DFT results

Formula; Space group; Case; Method; Remark; Phonon frequency (below which 50% of the heat is carried) [THz]; Phonon mean free path (below which 50% of the heat is carried) [nm]
zincblende GeSi; -; Fe_Si, ordered model, charge -2, 4 unpaired electrons, no free-carrier scattering, 1e20 defects/cm³, 300 K, relaxation-time approximation; r²SCAN + T-matrix and Boltzmann transport; "this method missed its lab check on dopants that give free carriers; leaves out scattering by the defect's spin or reorientation; the real, disordered material conducts heat much less well"; 1.4; 690
wurtzite GaN; P6₃mc; Sb_Ga, charge +1, 1 unpaired electron, no free-carrier scattering, 1e20 defects/cm³, 300 K, relaxation-time approximation; r²SCAN + T-matrix and Boltzmann transport; "this method missed its lab check on dopants that give free carriers; the defect's scattering is probably a little low; leaves out scattering by the defect's spin or reorientation"; 5.0; 67
zincblende ZnSe; -; Ga_Zn, charge +1, no free-carrier scattering, 1e20 defects/cm³, 300 K, relaxation-time approximation; PBEsol (partly with r²SCAN force constants) + T-matrix and Boltzmann transport; "the same calculation in r2SCAN missed its lab check on dopants that give free carriers; the defect's scattering is probably a little low"; 1.2; 190
3C-SiC; -; W_Si, neutral, 2 unpaired electrons, 1e20 defects/cm³, 300 K, relaxation-time approximation; HSE06 (partly with r²SCAN force constants) + T-matrix and Boltzmann transport; "the same calculation in r2SCAN missed its lab check; leaves out scattering by the defect's spin or reorientation; from a small supercell, whose images affect the defect strongly"; 6.4; 110
ZnInGaO₄; R3m; As_O, ordered model, (1 Ga + 3 Zn)-coordinated O site, neutral, 1 unpaired electron, 1e20 defects/cm³, 300 K, relaxation-time approximation; r²SCAN + T-matrix and Boltzmann transport; "this method missed its lab check; leaves out scattering by the defect's spin or reorientation; the real, disordered material conducts heat much less well"; 1.3; 130
cubic diamond (C); -; Feᵢ, charge +2, no free-carrier scattering, 1e20 defects/cm³, 300 K, relaxation-time approximation; r²SCAN + T-matrix and Boltzmann transport; this method missed its lab check on dopants that give free carriers; 3.6; 1100